Simulation summary

Sn8PbSi (I-4), on the lattice of Sn8GeSi / PET-OMAD-S (machine-learned potential) (remark: without LO-TO splitting) / top optical phonon: 330 cm-1
AlB2-type ZrB2 / optPBE-vdW (remark: without LO-TO splitting) / top optical phonon: 748 cm-1
CaO4Br2 (Ccce, no. 68), with the lattice vectors of SrO4Br2 / r2SCAN+D3(BJ) (remark: without LO-TO splitting) / top optical phonon: 730 cm-1
SnNb3C2Ge2 (Pmm2, no. 25) / DFT (PBEsol) (remark: without LO-TO splitting) / top optical phonon: 694 cm-1
ordered Hg0.25Zn0.75Se0.25Te0.75 (Pmm2, no. 25), +2.25% shear deformation between [100] and [010] / Stillinger-Weber (force field) (remark: without LO-TO splitting) / top optical phonon: 305 cm-1
La2Co2PbSi (P4mm, no. 99) / HSE06 hybrid DFT (remark: without LO-TO splitting) / top optical phonon: 229 cm-1
Hf4ZnC2S (P-6m2, no. 187) / MACE-MPA-0 (machine-learned potential) (remark: without LO-TO splitting) / top optical phonon: 452 cm-1
SrMgS2O8 (R-3, no. 148), (0001) in-plane biaxial strain of -1.5% / HISS (remark: without LO-TO splitting) / top optical phonon: 1251 cm-1